Calculations on Bi2Sb2Te3Se3 in Pm with PBE+D3(BJ) yield a density of 7.101 g/cm3, an average nearest-neighbor distance of 2.914 Å, an a of 7.219 Å, a unit cell dimension b of 4.208 Å, a length of lattice vector c of 10.09 Å and a conventional unit cell angle β of 102.2 °. Calculations on a (11-20) slab of AlB2 in P6/mmm (7.5 Å thin film) with LDA yield a calculated band gap Eg of 0.00 eV. Calculations on a (11-20) slab of wurtzite AgBr in P6_3mc (8.7 Å thin film) with PBE0+D3(BJ) yield a calculated Eg^dir of 3.628 eV. In experiments on bulk AgBr (phase not stated), the smallest direct gap is 4.44 eV (4.2 K, exciton peak plus binding energy, optical absorption). Calculations on a neutral S self-interstitial (S_i) in CdZn3S3Se in Cm (supercell size: 32 atoms, reference: pure elements) with PET-OMAD-S (machine-learned potential) yield a defect formation enthalpy ΔHf of 1.91 eV. With PBE, we obtain for a neutral vacancy on the O sublattice (V_O) (next to 2 Ru and 1 Ti) in TiRuO4 in P-42_1m (supercell size: 24 atoms, reference: pure elements) a defect formation enthalpy ΔHf of 3.56 eV. Calculations on the (100) surface of HfO2 in P42/nmc (8.9 Å film) with revPBE yield an electron affinity χ of 1.35 eV. Measurements on HfO2 (phase not stated) find an electron affinity of 2.7 eV. Calculations on RuCoAl4 in R-3m with PBE yield a density of states within about 0.2 eV of the Fermi energy of 0.508 states/eV per atom. With MACE-MPA-0 (machine-learned potential), we obtain for rocksalt PbSe in Fm-3m an ω_max(Γ) of the simulation cell of 79.80 cm⁻¹.